Simulation summary

Vanadium on the Si site next to a missing C atom in 4H-carborundum (4H polytype, charge 0, spin 1/2, on the hexagonal site of C and the hexagonal site of Si, about Cs symmetry, nucleus: C with 4 Si at 1.87 to 1.89 Å, 3.46 Å from the atom with the most spin, mean of 2 alike) was studied in DD-PBE0 on HSE06 geometries, where its isotropic ¹³C hyperfine coupling constant equals -10.4 MHz, its anisotropic ¹³C HFC A_aniso (A∥ = A_iso + 2A_aniso) equals -1.33 MHz and its Voronoi atomic spin population ρ equals -0.017 electrons.